First-principles data

We ran PET-OMat-S (machine-learned potential) on InBSb₂ (#115) ([001] axis strained by +3%, remaining dimensions unchanged) and found that its energy relative to the unstrained cell is 5.820 meV/atom and its uniaxial stress, positive in tension is 2.375 GPa.
When YScN₂ (#156) (ε_[0001] = +2%, uniaxial) is calculated with PBE, the energy relative to the unstrained cell is 5.284 meV/atom and the uniaxial stress, positive in tension is 6.744 GPa.
We ran PET-OMAD-S (machine-learned potential) on CdHgS₂ (#160) (+2.4% isotropic strain within the (0001) plane) and found that its energy relative to the unstrained cell is 8.361 meV/atom and its mean in-plane stress, positive in tension is 2.263 GPa.
We ran MACE-MPA-0 (machine-learned potential) on HfTiN2 (C2/m) (+4.5% biaxial strain in the (100) plane, other dimensions held) and found that its energy relative to the unstrained cell is 73.63 meV/atom and its mean in-plane stress, positive in tension is 22.59 GPa.
We ran MACE-MPA-0 (machine-learned potential) on alpha-Sn₂P₂O₇ (-1% isotropic strain within the (001) plane) and found that its energy relative to the unstrained cell is 0.654 meV/atom and its mean in-plane stress, positive in tension is -0.643 GPa.
We ran PBE+D3(BJ) on 1T-HfS₂ (#164) (-1.5% isotropic strain within the (0001) plane) and found that its energy relative to the unstrained cell is 5.574 meV/atom and its mean in-plane stress, positive in tension is -2.720 GPa.
We ran PBEsol on TaNbP2 (Imm2) (+3% uniaxial strain along [010]) and found that its energy relative to the unstrained cell is 10.41 meV/atom and its uniaxial stress, positive in tension is 7.108 GPa.
When Ta₂O₅ (#59) (-1.2% isotropic strain within the (001) plane) is calculated with PBEsol, the energy relative to the unstrained cell is 6.660 meV/atom and the mean in-plane stress, positive in tension is -6.101 GPa.
We ran PET-OMat-S (machine-learned potential) on BaMg₂Bi₂ (#164) (ε_[0001] = +1.2%, uniaxial) and found that its energy relative to the unstrained cell is 0.677 meV/atom and its uniaxial stress, positive in tension is 0.525 GPa.
We ran PBEsol on MgZnHf₂O₆ (#146) ((0001) in-plane biaxial strain of -2.4%, no out-of-plane cell relaxation) and found that its energy relative to the unstrained cell is 20.55 meV/atom and its mean in-plane stress, positive in tension is -12.24 GPa.
When Nb₄BPTe₂ (#164) ((0001) in-plane biaxial strain of +1.5%, no out-of-plane cell relaxation) is calculated with PBE (remark: doubtful), the energy relative to the unstrained cell is 6.127 meV/atom.
When a sheet of CdI2 (+3% biaxial strain in its plane) is calculated with PET-MAD-S 1.6 (machine-learned potential), the energy relative to the unstrained cell is 9.458 meV/atom and the mean in-plane stress, positive in tension is 0.900 N/m.